{"formula": "Al₂CoNi₂Ti", "sg": "Amm2", "xc": "DFT (PBEsol)", "density of states within about 0.2 eV of the Fermi energy [states/eV per atom]": 0.648}